Relaxed structures from a DFT study of interstitial O near the interface of Hf0.5Zr0.5O2/SiO2 on Si(001)

They can include metastable forms and reference structures, such as a clean host or a free molecule. Learned potentials proposed many of the starting structures, and made any amorphous part.

A periodic cell (H4Hf17O131Si122Zr16, charge -2), relaxed in r2SCAN:
290
Lattice="10.8885 0 0 0 10.8885 0 1.0861 -0.355 38.0228" pbc="T T T"
O 2.838 2.752 0.206
O 8.292 8.151 0.235
Si 9.446 9.296 0.212
Si 4.003 3.894 0.292
Si 1.567 1.756 0.425
Si 1.965 7.062 0.364
Si 4.081 9.4 0.412
Si 7.192 6.984 0.481
Si 7.494 1.842 0.586
Si 9.177 3.612 0.611
Si 0.219 8.183 1.53
Si 2.813 0.074 1.615
Si 8.48 0.047 1.699
Si 5.657 2.827 1.666
Si 3.001 5.495 1.729
Si 5.62 8.211 1.734
Si 8.3 5.414 1.807
Si 0.086 2.79 1.871
Si 4.261 1.404 2.976
Si 9.776 6.828 2.999
Si 1.514 9.554 2.998
Si 7.025 9.598 3.034
Si 1.548 4.183 3.083
Si 4.326 6.831 3.131
Si 9.766 1.315 3.2
Si 6.917 4.136 3.172
Si 5.622 0.05 4.381
Si 2.918 2.761 4.383
Si 0.202 5.52 4.448
Si 2.898 8.216 4.392
Si 8.391 8.195 4.37
Si 0.246 -0.028 4.499
Si 8.336 2.73 4.451
Si 5.631 5.499 4.543
Si 1.596 1.396 5.798
Si 6.969 1.384 5.792
Si 4.242 4.105 5.811
Si 9.723 4.117 5.784
Si 1.559 6.869 5.794
Si 7.048 6.865 5.814
Si 9.724 9.522 5.804
Si 4.276 9.569 5.768
Si 8.352 0.02 7.127
Si 0.205 2.753 7.144
Si 2.901 5.494 7.148
Si 5.652 8.218 7.149
Si 2.943 0.042 7.17
Si 5.627 2.753 7.151
Si 8.383 5.475 7.174
Si 11.084 8.183 7.176
Si 4.306 1.403 8.54
Si 9.709 1.383 8.49
Si 1.554 4.137 8.51
Si 6.992 4.105 8.513
Si 4.287 6.832 8.506
Si 1.563 9.552 8.513
Si 7.019 9.57 8.522
Si 9.736 6.829 8.554
Si 11.05 0.002 9.848
Si 5.686 0.049 9.889
Si 8.342 2.729 9.87
Si 2.947 2.807 9.859
Si 5.642 5.468 9.88
Si 11.089 5.464 9.906
Si 2.944 8.202 9.873
Si 8.36 8.197 9.899
Si 1.555 1.401 11.099
Si 9.678 4.101 11.223
Si 1.58 6.842 11.239
Si 6.984 6.833 11.249
Si 4.347 9.557 11.22
Si 7.022 1.382 11.31
Si 4.312 4.128 11.296
Si 9.701 9.558 11.289
Si 2.959 0.103 12.429
Si 11.057 2.674 12.466
Si 2.961 5.539 12.631
Si 8.331 5.474 12.607
Si 11.107 8.194 12.604
Si 8.326 -0.017 12.722
Si 5.674 2.752 12.685
Si 5.676 8.204 12.656
Si 1.531 4.06 13.74
Si 1.664 9.625 13.78
Si 4.276 1.329 13.954
Si 9.781 1.34 13.963
Si 9.732 6.83 13.955
Si 7.007 4.136 14.072
Si 4.251 6.943 14.076
Si 7.003 9.499 14.183
Si 2.629 2.539 15.101
Si 10.939 5.202 15.103
Si 0.555 0.199 15.207
Si 8.723 2.976 15.236
Si 3.277 8.797 15.26
Si 5.096 10.422 15.268
Si 5.841 5.787 15.35
Si 8.249 7.863 15.492
O 1.564 1.414 15.621
O 9.843 4.101 15.69
O 7.06 6.787 15.781
H 0.852 5.835 16.172
O 3.069 3.338 16.436
O 8.187 2.194 16.56
O 11.214 10.275 16.609
H 5.372 -0.026 16.665
O 5.088 5.454 16.748
O 2.497 8.685 16.721
O 8.932 8.119 16.96
Si 1.3 9.395 17.599
O 6.488 3.609 17.85
Si 2.598 3.39 17.996
O 10.051 5.935 17.976
Si 7.856 2.757 18.057
O 1.073 3.991 18.072
Si 5.318 4.687 18.156
Si 9.798 7.521 18.224
O 11.237 8.264 18.244
O 9.234 3.509 18.507
O 2.695 1.908 18.598
O 3.833 4.231 18.654
Si 10.515 4.525 18.672
O 1.993 10.289 18.742
O 7.401 1.58 19.029
O 5.956 5.611 19.306
Si 2.106 0.787 19.607
O 9.001 7.755 19.628
O 0.6 1.305 19.933
O 6.669 10.118 19.986
O 10.763 4.795 20.223
Si 7.544 0.581 20.297
O 9.152 0.304 20.367
Si 6.408 5.251 20.837
O 2.98 0.616 20.934
Si 10.387 1.058 21.073
O 7.857 4.592 21.055
Si 9.226 8.037 21.231
Hf 6.022 8.866 21.363
O 5.313 4.208 21.454
O 6.41 6.734 21.502
O 10.434 8.985 21.497
O 7.147 1.21 21.708
O 3.288 5.779 21.664
O 10.021 2.444 21.892
Zr 9.753 4.499 21.868
O 4.17 8.262 21.864
O 9.361 6.64 22.088
O 1.586 7.722 22.126
O 7.907 8.649 22.053
O 2.889 3.169 22.205
Si 3.922 4.397 22.236
O 10.994 0.299 22.362
Si 3.048 7.207 22.375
O 5.393 10.339 22.599
Hf 3.233 1.092 22.885
Zr 0.709 9.244 23.126
O 11.333 4.793 23.174
O 2.591 9.995 23.326
Zr 7.617 6.69 23.385
Hf 6.57 0.899 23.612
O 4.955 2.029 23.569
O 1.609 1.826 23.761
O 6.486 5.073 23.829
O 3.856 4.659 23.877
O 8.881 4.876 23.937
Hf 10.451 1.561 24
O 3.36 7.225 24.04
O 8.422 1.995 24.055
O 5.897 7.657 24.063
Hf 1.898 3.825 24.237
Zr 4.447 9.239 24.161
O 11.486 7.803 24.653
Zr 10.441 5.999 24.81
O 10.649 10.634 24.753
O 8.749 7.445 24.864
O 6.3 10.148 24.904
Hf 5.052 5.971 25.025
O 3.807 0.376 25.093
Zr 7.518 3.631 25.062
O 11.019 3.091 25.31
O 1.417 5.471 25.505
O 6.565 1.692 25.617
O 5.605 4.078 25.912
O 2.738 3.025 25.953
Hf 2.151 7.318 26.034
O 3.73 8.729 26.026
Zr 4.607 2.267 26.108
O 6.715 6.239 26.365
O 3.766 6.036 26.561
O 8.646 9.694 26.596
O 9.803 5.953 26.678
Hf 10.539 10.433 26.823
Zr 6.819 10.562 26.823
O 1.497 0.786 26.861
Hf 8.303 7.548 26.894
O 1.251 9.076 26.863
Zr 3.026 10.416 26.929
O 7.996 3.691 26.968
O 9.936 1.468 27.081
Hf 0.924 2.685 27.232
O 4.799 0.624 27.451
O 6.531 8.718 27.658
Zr 6.467 4.823 27.927
O 5.011 3.187 28.147
O 1.826 6.848 28.068
O 9.897 7.859 28.175
O 7.344 1.018 28.257
O 10.392 3.88 28.287
O 2.289 3.686 28.415
Hf 8.885 2.438 28.5
Zr 3.235 5.499 28.568
O 7.988 6.08 28.604
O 2.972 9.532 28.77
O 10.807 10.376 28.804
Hf 9.936 5.819 28.861
O 5.167 6.252 28.922
Zr 11.681 8.538 29.084
Zr 5.622 1.592 29.354
O 0.856 1.803 29.468
O 7.264 3.388 29.485
Hf 5.757 8.268 29.51
O 5.434 10.363 29.818
O 3.673 1.355 29.962
O 11.122 6.831 30.199
Hf 2.293 2.832 30.31
O 9.177 1.764 30.387
O 2.912 5.036 30.462
O 7.351 8.108 30.518
Hf 3.422 10.186 30.59
Zr 10.767 0.306 30.814
O 9.483 4.621 30.801
O 1.58 9.248 30.87
O 10.097 9.298 30.924
O 4.378 8.358 30.993
O 5.752 2.515 31.336
Zr 7.855 3.202 31.498
O 0.982 3.664 31.709
O 1.966 0.808 31.771
Si 10.518 4.497 32.027
Hf 11.036 7.911 32.084
Si 7.79 8.304 32.067
O 3.408 3.317 32.21
O 7.047 4.917 32.187
O 2.352 7.188 32.416
O 7.705 9.872 32.444
Zr 2.419 5.172 32.533
O 9.072 7.452 32.464
Si 4.777 2.609 32.639
O 9.969 0.445 32.684
O 11.18 5.797 32.697
O 7.664 1.663 32.76
O 6.473 7.606 32.891
O 3.321 9.827 32.885
Hf 4.045 7.908 33.046
Si 8.427 0.278 33.106
Si 2.801 0.45 33.134
O 4.284 1.147 33.137
O 4.723 5.918 33.073
O 9.703 3.587 33.153
Si 6.364 5.951 33.194
O 11.103 8.744 33.943
O 5.395 3.364 33.964
O 1.958 0.744 34.464
O 2.397 5.181 34.532
O 7.172 5.818 34.621
O 8.144 0.074 34.719
Si 9.944 3.433 34.791
O 3.434 7.601 34.957
O 11.458 2.857 35.171
O 8.742 2.533 35.373
O 9.637 4.909 35.382
O 9.235 7.478 35.386
Si 10.73 8.161 35.377
Si 1.921 1.957 35.53
O 3.432 2.594 35.491
Si 5.053 2.857 35.474
Si 8.483 6.058 35.543
Si 2.418 6.461 35.508
Si 7.739 1.289 35.681
O 6.135 1.641 35.699
O 11.81 7.032 35.797
O 5.379 3.877 36.728
O 10.78 9.248 36.652
O 1.824 1.299 37.029
O 2.8 5.9 37.013
O 7.875 5.986 37.071
O 8.101 0.836 37.193
H 5.814 9.618 37.227
H 10.765 3.687 37.315
O 4.084 7.907 37.985

A periodic cell (H4Hf17O131Si122Zr16, charge -2), relaxed in HSE06:
290
Lattice="10.8885 0 0 0 10.8885 0 1.0861 -0.355 38.0228" pbc="T T T"
O 2.892 2.751 0.244
Si 4.035 3.911 0.299
O 8.362 8.209 0.298
Si 9.51 9.361 0.271
Si 2.002 7.07 0.354
Si 4.126 9.401 0.423
Si 1.635 1.742 0.454
Si 7.288 7.014 0.527
Si 7.533 1.867 0.611
Si 9.232 3.611 0.664
Si 0.275 8.201 1.548
Si 2.876 0.074 1.647
Si 8.508 0.077 1.74
Si 5.696 2.854 1.68
Si 3.032 5.507 1.736
Si 5.668 8.214 1.744
Si 0.143 2.778 1.898
Si 8.37 5.429 1.85
Si 4.312 1.42 2.995
Si 9.837 6.849 3.027
Si 1.565 9.561 3.021
Si 1.591 4.191 3.097
Si 4.367 6.836 3.137
Si 7.061 9.606 3.053
Si 9.808 1.328 3.232
Si 6.96 4.153 3.189
Si 5.663 0.061 4.398
Si 2.96 2.77 4.396
Si 2.946 8.221 4.405
Si 8.431 8.205 4.384
Si 0.285 -0.027 4.516
Si 8.376 2.745 4.466
Si 0.25 5.526 4.465
Si 5.667 5.508 4.556
Si 1.633 1.404 5.806
Si 7.01 1.393 5.803
Si 4.28 4.112 5.822
Si 9.761 4.13 5.796
Si 1.604 6.876 5.806
Si 7.084 6.875 5.822
Si 9.761 9.527 5.818
Si 4.314 9.579 5.779
Si 8.389 0.027 7.134
Si 0.238 2.759 7.149
Si 2.975 0.048 7.177
Si 5.662 2.757 7.157
Si 2.938 5.499 7.157
Si 8.414 5.483 7.181
Si 0.231 8.185 7.182
Si 5.687 8.225 7.156
Si 4.336 1.409 8.543
Si 9.742 1.391 8.495
Si 1.585 4.142 8.511
Si 7.023 4.111 8.516
Si 4.321 6.839 8.51
Si 1.594 9.557 8.516
Si 7.052 9.577 8.525
Si 9.767 6.835 8.557
Si 11.078 0.004 9.847
Si 5.713 0.052 9.887
Si 8.369 2.732 9.87
Si 2.973 2.81 9.858
Si 5.669 5.471 9.879
Si 11.117 5.465 9.904
Si 2.972 8.206 9.873
Si 8.388 8.201 9.897
Si 1.58 1.403 11.094
Si 9.704 4.105 11.217
Si 1.605 6.844 11.233
Si 7.008 6.838 11.241
Si 4.373 9.561 11.216
Si 7.045 1.384 11.306
Si 4.335 4.131 11.291
Si 9.726 9.56 11.284
Si 2.982 0.106 12.421
Si 11.076 2.673 12.457
Si 2.982 5.541 12.623
Si 8.352 5.477 12.594
Si 5.696 8.203 12.647
Si 11.126 8.191 12.594
Si 8.345 -0.02 12.711
Si 5.692 2.752 12.676
Si 1.548 4.062 13.727
Si 1.684 9.623 13.763
Si 4.294 1.333 13.948
Si 9.795 1.339 13.95
Si 9.746 6.831 13.945
Si 7.024 4.14 14.051
Si 4.27 6.947 14.066
Si 7.02 9.495 14.169
Si 2.636 2.536 15.088
Si 10.945 5.193 15.085
Si 0.568 0.193 15.182
Si 8.727 2.973 15.218
Si 3.294 8.801 15.244
Si 5.114 10.419 15.248
Si 5.858 5.786 15.336
Si 8.259 7.86 15.481
O 1.574 1.406 15.588
O 9.848 4.094 15.662
O 7.072 6.786 15.766
H 0.844 5.816 16.168
O 3.043 3.326 16.437
O 8.179 2.198 16.541
H 5.396 -0.038 16.646
O 11.228 10.273 16.584
O 5.105 5.438 16.729
O 2.514 8.695 16.707
O 8.938 8.116 16.951
Si 1.309 9.398 17.577
O 6.468 3.583 17.851
Si 7.845 2.747 18.039
Si 2.577 3.392 17.992
O 10.057 5.944 17.985
O 1.059 4.002 18.085
Si 5.309 4.672 18.138
Si 9.805 7.529 18.215
O 11.244 8.27 18.222
O 9.211 3.518 18.482
O 2.656 1.92 18.616
O 3.821 4.23 18.632
Si 10.496 4.525 18.67
O 1.987 10.295 18.727
O 7.41 1.567 19.018
O 5.941 5.589 19.297
Si 2.078 0.783 19.606
O 9.014 7.767 19.621
O 11.453 1.268 19.944
O 6.632 10.115 19.979
O 10.706 4.765 20.23
Si 7.513 0.57 20.291
O 9.117 0.282 20.386
Si 6.362 5.236 20.834
O 2.944 0.618 20.936
Si 10.351 1.037 21.083
O 7.802 4.571 21.077
Si 9.192 8.016 21.23
Hf 5.981 8.854 21.347
O 5.252 4.212 21.447
O 6.363 6.718 21.496
O 10.381 8.962 21.557
O 7.104 1.194 21.699
O 3.228 5.786 21.663
O 4.132 8.258 21.828
O 9.982 2.424 21.895
Zr 9.695 4.478 21.864
O 7.861 8.614 22.034
O 9.305 6.61 22.072
O 1.554 7.745 22.126
O 2.835 3.183 22.216
Si 3.868 4.408 22.233
O 10.945 0.28 22.379
Si 3.011 7.222 22.361
O 5.375 10.306 22.611
Hf 3.174 1.092 22.886
Zr 0.679 9.241 23.14
O 11.256 4.778 23.174
O 2.566 9.991 23.331
Zr 7.568 6.679 23.366
O 4.901 2.005 23.541
Hf 6.519 0.896 23.604
O 1.545 1.831 23.74
O 6.442 5.075 23.831
O 3.808 4.672 23.869
O 8.824 4.875 23.933
Hf 10.398 1.552 23.999
O 3.327 7.245 24.025
O 8.366 1.999 24.062
O 5.858 7.659 24.053
Hf 1.848 3.825 24.219
Zr 4.412 9.242 24.169
O 11.434 7.798 24.641
Zr 10.384 5.998 24.788
O 8.7 7.435 24.84
O 10.599 10.64 24.787
O 6.228 10.165 24.929
Hf 5.012 5.974 25.017
O 3.74 0.388 25.113
Zr 7.459 3.634 25.057
O 10.976 3.072 25.306
O 1.356 5.472 25.474
O 6.495 1.71 25.601
O 2.694 3.01 25.917
O 5.557 4.087 25.915
Hf 2.105 7.31 26.01
O 3.666 8.745 26.017
Zr 4.56 2.279 26.123
O 6.672 6.248 26.361
O 3.706 6.045 26.526
O 9.749 5.945 26.649
O 8.573 9.709 26.604
Zr 6.748 10.576 26.837
O 1.434 0.769 26.924
O 7.949 3.704 26.945
Hf 8.256 7.552 26.867
O 1.201 9.081 26.854
Zr 2.976 10.425 26.925
Hf 10.47 10.43 26.856
O 9.896 1.46 27.124
Hf 0.868 2.683 27.209
O 4.735 0.64 27.452
O 6.448 8.737 27.64
Zr 6.437 4.834 27.918
O 1.78 6.806 28.035
O 4.984 3.199 28.145
O 9.904 7.865 28.095
O 7.262 1.045 28.262
O 10.359 3.881 28.281
O 2.269 3.609 28.378
Hf 8.82 2.453 28.515
Zr 3.198 5.441 28.528
O 7.97 6.121 28.587
Hf 9.915 5.835 28.82
O 2.84 9.539 28.771
O 5.121 6.216 28.887
O 10.664 10.292 28.878
Zr 11.701 8.514 29.001
Zr 5.549 1.611 29.37
O 7.239 3.474 29.467
Hf 5.709 8.277 29.506
O 11.684 1.768 29.55
O 5.347 10.371 29.795
O 3.635 1.373 29.962
O 11.036 6.939 30.175
Hf 2.243 2.87 30.348
O 9.115 1.774 30.364
O 2.71 5.027 30.357
O 7.366 8.322 30.441
Hf 3.366 10.191 30.598
Zr 10.787 0.374 30.788
O 9.492 4.613 30.806
O 1.323 9.376 30.838
O 4.259 8.337 30.865
O 9.789 9.24 31.175
O 5.736 2.602 31.324
Zr 7.79 3.37 31.485
Si 8.303 8.812 31.648
O 0.945 3.682 31.73
O 1.963 0.816 31.786
O 3.36 3.328 32.144
Si 10.509 4.513 32.058
Hf 11.198 7.893 32.143
O 7.221 5.154 32.159
O 2.196 7.342 32.415
O 7.688 10.104 32.389
Zr 2.449 5.278 32.514
O 8.66 7.451 32.52
O 9.992 0.574 32.623
Si 4.738 2.683 32.626
O 4.264 5.877 32.588
O 11.043 5.895 32.66
O 7.708 1.879 32.792
O 3.365 9.831 32.763
Si 7.367 6.496 33.048
Hf 4.197 7.773 32.987
Si 2.854 0.432 33.119
Si 8.452 0.483 33.086
O 4.298 1.197 33.108
O 6.207 7.596 33.073
O 9.765 3.678 33.266
O 5.348 3.442 33.941
O 11.034 8.822 33.94
O 2.055 0.681 34.488
O 2.261 5.236 34.527
O 7.713 5.93 34.531
O 8.236 0.229 34.692
Si 10.087 3.474 34.873
O 3.644 7.486 34.907
O 11.548 2.78 35.21
Si 10.888 8.324 35.45
O 3.49 2.578 35.513
O 8.83 2.652 35.468
Si 5.092 2.917 35.458
Si 2.528 6.484 35.493
Si 2.008 1.895 35.554
O 9.963 4.939 35.558
O 9.478 7.536 35.567
Si 7.819 1.403 35.7
O 6.222 1.747 35.67
Si 8.815 6.089 35.67
O 1.179 7.317 35.844
O 5.392 3.912 36.74
O 10.868 9.396 36.73
O 2.859 5.898 37.007
O 1.922 1.24 37.053
O 8.042 5.984 37.11
O 8.143 0.893 37.203
H 5.855 9.629 37.244
H 10.841 3.668 37.376
O 4.119 7.921 38.002

A periodic cell (H4Hf17O131Si122Zr16, charge -1, net moment 1 μB), relaxed in HSE06:
290
Lattice="10.8885 0 0 0 10.8885 0 1.0861 -0.355 38.0228" pbc="T T T"
O 2.885 2.776 0.277
Si 4.031 3.926 0.28
Si 2.007 7.076 0.323
O 8.372 8.22 0.33
Si 9.512 9.372 0.252
Si 1.631 1.755 0.444
Si 4.131 9.417 0.405
Si 7.291 7.024 0.515
Si 7.537 1.885 0.59
Si 9.239 3.627 0.645
Si 2.88 0.085 1.645
Si 0.28 8.205 1.569
Si 5.697 2.864 1.696
Si 5.668 8.23 1.742
Si 8.504 0.09 1.751
Si 3.027 5.519 1.754
Si 0.136 2.788 1.901
Si 8.373 5.434 1.851
Si 4.309 1.429 2.992
Si 9.834 6.853 3.024
Si 1.57 9.575 3.02
Si 7.06 9.613 3.049
Si 1.587 4.195 3.094
Si 4.367 6.853 3.133
Si 9.805 1.34 3.235
Si 6.961 4.166 3.191
Si 5.662 0.07 4.405
Si 2.957 2.775 4.408
Si 2.945 8.233 4.417
Si 8.429 8.211 4.395
Si 0.282 -0.02 4.523
Si 8.373 2.756 4.48
Si 0.245 5.53 4.476
Si 5.662 5.516 4.562
Si 1.627 1.409 5.811
Si 7.008 1.4 5.807
Si 4.277 4.119 5.825
Si 9.758 4.136 5.805
Si 1.602 6.881 5.808
Si 7.079 6.88 5.826
Si 9.761 9.533 5.821
Si 4.315 9.588 5.785
Si 8.386 0.03 7.143
Si 2.971 0.053 7.186
Si 0.234 2.762 7.16
Si 5.657 2.762 7.167
Si 2.934 5.503 7.166
Si 8.408 5.487 7.191
Si 0.227 8.188 7.191
Si 5.683 8.23 7.166
Si 4.331 1.412 8.549
Si 9.736 1.393 8.502
Si 1.581 4.145 8.517
Si 7.019 4.113 8.522
Si 4.317 6.842 8.516
Si 1.591 9.559 8.522
Si 7.049 9.579 8.53
Si 9.762 6.838 8.562
Si 11.072 0.004 9.855
Si 5.708 0.052 9.894
Si 8.362 2.733 9.88
Si 2.968 2.812 9.866
Si 5.663 5.472 9.888
Si 11.111 5.465 9.91
Si 2.967 8.207 9.882
Si 8.382 8.202 9.905
Si 1.575 1.404 11.098
Si 9.698 4.106 11.223
Si 1.598 6.843 11.237
Si 7.004 6.838 11.247
Si 4.37 9.559 11.221
Si 7.038 1.383 11.312
Si 4.33 4.129 11.298
Si 9.719 9.56 11.29
Si 2.979 0.106 12.425
Si 11.068 2.671 12.462
Si 2.973 5.537 12.628
Si 8.347 5.476 12.603
Si 11.118 8.187 12.598
Si 8.336 -0.023 12.718
Si 5.685 2.748 12.684
Si 5.691 8.2 12.655
Si 1.539 4.059 13.731
Si 1.68 9.619 13.756
Si 4.287 1.328 13.956
Si 9.787 1.335 13.95
Si 9.74 6.829 13.952
Si 7.017 4.137 14.055
Si 4.263 6.938 14.068
Si 7.012 9.492 14.177
Si 2.625 2.531 15.094
Si 10.94 5.191 15.096
Si 0.56 0.183 15.18
Si 8.72 2.967 15.223
Si 3.283 8.79 15.241
Si 5.847 5.777 15.346
Si 5.104 10.413 15.257
Si 8.25 7.856 15.489
O 1.564 1.396 15.583
O 9.842 4.088 15.656
O 7.06 6.781 15.755
H 0.842 5.812 16.176
O 3.028 3.328 16.434
O 8.164 2.189 16.534
O 11.212 10.246 16.566
H 5.387 -0.044 16.653
O 5.101 5.427 16.737
O 2.49 8.661 16.687
O 8.923 8.104 16.956
Si 1.291 9.37 17.564
O 6.456 3.564 17.853
Si 7.833 2.728 18.041
Si 2.561 3.384 17.995
O 10.039 5.924 17.975
O 1.044 3.992 18.081
Si 5.299 4.655 18.149
Si 9.788 7.507 18.221
O 11.227 8.249 18.216
O 9.201 3.498 18.475
O 2.638 1.904 18.597
O 3.809 4.215 18.633
Si 10.48 4.511 18.674
O 1.985 10.274 18.692
O 7.4 1.536 19.002
O 5.93 5.569 19.307
Si 2.063 0.757 19.579
O 8.995 7.74 19.622
O 11.439 1.226 19.923
O 6.62 10.085 19.972
O 10.692 4.754 20.229
Si 7.498 0.541 20.279
O 9.1 0.254 20.386
Si 6.367 5.204 20.84
O 2.941 0.579 20.898
Si 10.344 1.005 21.074
O 7.805 4.533 21.062
Si 9.182 7.986 21.234
Hf 5.978 8.818 21.342
O 5.266 4.171 21.455
O 6.369 6.681 21.511
O 10.386 8.92 21.545
O 7.078 1.18 21.68
O 3.239 5.741 21.679
O 4.134 8.216 21.85
O 9.991 2.399 21.877
Zr 9.687 4.447 21.87
O 7.856 8.597 22.036
O 9.29 6.581 22.074
O 1.548 7.681 22.144
O 2.858 3.129 22.196
Si 3.878 4.361 22.236
O 10.939 0.243 22.366
Si 3.011 7.175 22.379
O 5.386 10.272 22.607
Hf 3.148 1.029 22.846
Zr 0.672 9.196 23.139
O 11.258 4.761 23.16
O 2.554 9.942 23.276
Zr 7.567 6.646 23.386
Hf 6.566 0.85 23.595
O 4.894 1.953 23.604
O 1.549 1.796 23.714
O 3.819 4.6 23.88
O 8.832 4.86 23.941
O 6.452 5.024 23.854
Hf 10.404 1.51 23.993
O 8.387 1.971 24.034
O 3.338 7.195 24.039
O 5.861 7.619 24.069
Hf 1.825 3.802 24.208
Zr 4.411 9.193 24.161
O 11.447 7.782 24.661
Zr 10.397 5.991 24.785
O 8.708 7.435 24.836
O 10.605 10.604 24.783
O 6.208 10.155 24.936
O 3.694 0.324 25.032
Hf 5.023 5.919 25.035
Zr 7.479 3.608 25.096
O 10.974 3.039 25.29
O 1.364 5.446 25.464
O 6.555 1.677 25.574
Zr 4.519 2.195 25.791
O 2.679 2.978 25.904
O 5.549 4.01 25.953
Hf 2.125 7.279 26.044
O 3.673 8.744 26.02
O 6.688 6.232 26.36
O 3.728 6.018 26.538
O 9.756 5.934 26.64
O 8.566 9.742 26.592
Zr 6.767 10.61 26.842
O 1.422 0.752 26.901
Hf 8.264 7.569 26.86
O 1.233 9.077 26.854
Zr 2.98 10.437 26.924
Hf 10.483 10.405 26.863
O 7.95 3.712 26.977
O 9.885 1.438 27.134
Hf 0.863 2.669 27.211
O 4.66 0.841 27.361
O 6.469 8.762 27.613
Zr 6.465 4.899 27.98
O 1.82 6.78 28.043
O 9.947 7.889 28.035
O 7.196 1.12 28.253
O 10.354 3.875 28.277
O 2.227 3.606 28.374
Hf 8.829 2.451 28.523
O 4.881 3.597 28.48
Zr 3.316 5.364 28.542
O 8.014 6.168 28.603
Hf 9.955 5.847 28.788
O 2.857 9.566 28.765
O 5.164 6.342 28.893
O 10.689 10.281 28.88
Zr 0.865 8.505 28.983
Zr 5.499 1.789 29.32
O 11.677 1.765 29.541
O 7.268 3.49 29.483
Hf 5.716 8.351 29.49
O 5.316 10.428 29.704
O 3.634 1.42 29.966
O 11.031 6.963 30.165
Hf 2.225 2.891 30.337
O 2.68 5.05 30.35
O 9.114 1.756 30.372
O 7.373 8.378 30.432
Hf 3.388 10.231 30.589
Zr 10.794 0.373 30.783
O 9.505 4.606 30.812
O 1.344 9.381 30.829
O 4.292 8.399 30.887
O 9.798 9.264 31.187
O 5.759 2.607 31.334
Zr 7.81 3.372 31.493
Si 8.308 8.836 31.648
O 1.968 0.833 31.783
O 0.951 3.682 31.755
O 3.374 3.358 32.123
Si 10.519 4.525 32.062
Hf 11.209 7.909 32.117
O 7.229 5.159 32.163
O 2.206 7.365 32.412
O 7.699 10.12 32.409
Zr 2.459 5.301 32.487
O 8.662 7.465 32.509
O 10.013 0.588 32.634
Si 4.742 2.705 32.613
O 4.273 5.901 32.579
O 11.054 5.913 32.65
O 7.729 1.899 32.829
O 3.374 9.857 32.771
Si 7.373 6.509 33.036
Hf 4.208 7.8 32.972
Si 2.854 0.453 33.115
Si 8.474 0.497 33.091
O 4.292 1.232 33.125
O 6.215 7.608 33.084
O 9.771 3.703 33.282
O 5.346 3.468 33.937
O 11.044 8.826 33.936
O 2.053 0.701 34.488
O 2.26 5.247 34.517
O 7.728 5.947 34.526
O 8.261 0.24 34.705
Si 10.094 3.495 34.88
O 3.651 7.506 34.91
O 11.552 2.803 35.232
Si 5.094 2.93 35.439
Si 10.901 8.33 35.437
Si 2.011 1.914 35.546
O 3.495 2.591 35.536
O 8.842 2.674 35.497
Si 2.534 6.498 35.467
O 9.973 4.955 35.579
O 9.489 7.553 35.594
Si 7.825 1.423 35.687
O 6.228 1.769 35.672
Si 8.824 6.105 35.661
O 1.191 7.332 35.865
O 5.393 3.925 36.737
O 10.879 9.409 36.729
O 2.869 5.899 36.994
O 1.923 1.254 37.053
O 8.043 6 37.107
O 8.127 0.906 37.204
H 5.853 9.64 37.221
H 10.866 3.7 37.371
O 4.12 7.932 38.013
